Computed values

a-HfO2 (6.7 OH/nm²), reaction O-H* + B2H6 → O-B2H5* + H2, 1.19 nm² surface unit cell, gas-phase pressure of 10 Pa / transition-state theory on r²SCAN+rVV10 (remark: this method missed its lab check on sticking probabilities; a lower path may exist; one patch of a glass that a learned potential made; other bonds change too) / Arrhenius activation energy for reaction from the adsorbed state (250 °C): 0.61 eV / log10 of the forward prefactor in s⁻¹ at 250 °C, with the adsorbed state as the initial state: 10.9 / log10 k_fwd (k_fwd in s⁻¹, adsorbed reactant) at 250 °C: 5.0 / log10 of the reverse rate constant in s⁻¹ at 250 °C: 2.1 / log10 of the reaction probability per impingement at T = 250 °C: -5.9